InGaP2 in P3m1, No. 156
functional: PBE
computed smallest direct gap: 0.643 eV
measured: Ga0.5In0.5P (alloy, F-43m): band gap = 1.9 eV (298 K, direct, random alloy (disordered Ga/In))

chromium nitride in I4/mmm, No. 139, [110] axis strained uniaxially by -2.4%
functional: revPBE
remark: doubtful: it includes the strain energy of another functional's geometry
strain energy: 14.73 meV atom⁻¹

WMoS4, sheet, +3% biaxial strain in its plane
functional: rev-vdW-DF2
strain energy: 27.32 meV atom⁻¹
average in-plane stress σ_2D (+ tensile, − compressive): 4.716 N/m

CaCdPF in P4/nmm, No. 129
functional: r²SCAN
computed band-gap energy: 1.64 eV